Q: What does MACE-MPA-0 (machine-learned potential) give for a neutral iridium antisite on the magnesium site (Ir_{Mg}) in cubic AlRhIrMg in F-43m (32-atom supercell, elemental reference states)?
A: The formation energy E_f is 2.10 eV.

Task: estimate the HSE06 result for a neutral sulfur monovacancy (V_{S}) (site 1 of 4) in trigonal ZnCd5S4Te2 in P3m1 (36-atom supercell, elemental reference states) (remark: doubtful: it includes the strain energy of another functional's geometry).
Answer: formation energy E_f 3.11 eV

Q: What does PBEsol give for a neutral silicon monovacancy (V_{Si}) in trigonal Al3CoY3Si2 in P31m (27-atom supercell, elemental reference states)?
A: The formation energy E_f is 2.38 eV.

Task: estimate the r2SCAN+SOC result for a neutral magnesium monovacancy (V_{Mg}) in rhombohedral Sn2Pd4ScMg in R-3m (32-atom supercell, elemental reference states) (remark: doubtful: it includes the strain energy of another functional's geometry).
Answer: formation energy E_f 1.84 eV

Task: estimate the PBEsol result for a neutral germanium monovacancy (V_{Ge}) (site 1 of 3) in monoclinic Ge5Se6 in C2/m (33-atom supercell, Ge-rich conditions).
Answer: formation energy E_f 1.08 eV

Q: What does r2SCAN give for a neutral zirconium antisite on the indium site (Zr_{In}) in tetragonal GaIn2Zr in I4/mmm (36-atom supercell, elemental reference states)?
A: The formation energy E_f is 0.75 eV.

Q: What does N12 give for a neutral selenium monovacancy (V_{Se}) (next to 3 Ge and 3 Sn) in monoclinic Sn3Ge5Se2Te6 in Cm (48-atom supercell, elemental reference states) (remark: doubtful: it includes the strain energy of another functional's geometry)?
A: The formation energy E_f is 2.04 eV.

Task: estimate the r2SCAN result for a neutral Sc vacancy in SrSc2O4 in Cmcm (42-atom cell, from the pure elements).
Answer: formation energy E_f 13.45 eV

Task: estimate the MACE-MPA-0 (machine-learned potential) result for a neutral manganese monovacancy (V_{Mn}) in tetragonal MnPdLaGe2 in I-4m2 (25-atom supercell, elemental reference states).
Answer: formation energy E_f 0.65 eV

Task: estimate the HSE06 result for a neutral Al vacancy (9-fold site) in RhAl5 in I4/mcm (48-atom cell, Al-rich) (remark: doubtful: it includes the strain energy of another functional's geometry).
Answer: formation energy E_f 1.54 eV

Q: What does PBEsol give for a neutral Br interstitial in KNaTeBr6 in P312 (27-atom cell, from the pure elements)?
A: The formation energy E_f is 0.53 eV.

Task: estimate the rVV10 result for a neutral tungsten antisite on the selenium site (W_{Se}) (site 3 of 4) in hexagonal MoWNb2Se8 in P-6m2 (36-atom supercell, elemental reference states).
Answer: formation energy E_f 4.46 eV